Computed values

At the r2SCAN on HSE06 geometries level, a complex of substitutional Mg on the Si site and substitutional vanadium on the Si site in 4H-SiC (4H polytype, charge 0, spin 1/2, on the hexagonal site of Si and the quasi-cubic site of Si, about C1 symmetry, nucleus: V with 4 C at 1.82 to 1.94 Å, part of the defect, 4.98 Å from the atom with the most spin) (remark: transition-metal guests' couplings missed their lab check) shows an isotropic ⁵¹V hyperfine coupling constant of 2.16 MHz and a vanadium-51 axial hyperfine parameter b (with A∥ = a + 2b) of -0.66 MHz.
At the DD-PBE0 on HSE06 geometries level, substitutional vanadium on the Al site in AlN (charge +1, spin 1/2, about Cs symmetry, nucleus: V with 4 N at 1.87 to 1.91 Å, part of the defect and with the most spin) (remark: transition-metal guests' couplings missed their lab check; sensitive to the k-mesh; the orbital term is left out, and may be large) shows an isotropic ⁵¹V hyperfine coupling constant of -85.9 MHz and a vanadium-51 axial hyperfine parameter b (with A∥ = a + 2b) of -102 MHz.